Calculated properties

compound  symmetry  functional  mean Bader effective charge QB of Y [e]  mean Bader effective charge QB of Co [e]  mean Bader effective charge QB of Ga [e]
Ga4Co3Y2  Fmmm, #69  r2SCAN  1.59  -0.51  -0.41